Calculated properties

At the r2SCAN level, TaNbCo(110) surface in Fmmm, No. 69 (4.3 Å thick layer) shows a density of states within about 0.2 eV of the Fermi energy of 1.187 states/eV per atom. At the PBEsol level, a Se_B center (site 1 of 4) in Fe5NiB6 in Amm2, No. 38 (site fraction 1/18) shows a density of states within about 0.4 eV of the Fermi energy of 0.667 states/eV per atom, a spin polarization ratio near the Fermi energy of -24.13 %, a net spin magnetisation per cell of 8.671 μ_B and a largest atomic spin magnetic moment of 0.769 μ_B. According to rVV10, CdSn3Zn2O6 in Cm, No. 8 has an a-axis lattice constant of 14.44 Å, a b-axis length of 5.520 Å and a cell length c of 5.364 Å. At the LDA+SOC level, NaLi2LaP2 in P-3m1 shows a ΔHf of -0.98 eV atom⁻¹.